DFT results

Calculations on Fe_Al at the Al core of the 30° Shockley partial dislocation in aluminum arsenide in F$\bar{4}$3m, cubic (Burgers vector 1/6⟨112⟩, line along ⟨110⟩, glide plane (111), core structure: glide set, with its core atoms paired along the line, one defect per 16.1 Å of line) with r²SCAN yield a distance from Fe to its nearest atom (at the core, charge +1) of 2.37 Å, a Löwdin charge of Fe (at the core, charge +1) of 0.99 e, a Hirshfeld moment of Fe (at the core, charge +1) of 3.42 μB, a distance of its best site from the core's centre (charge +1) of 0.6 Å and an excess Voronoi volume of its best site in the clean core (charge +1) of 0.9 %.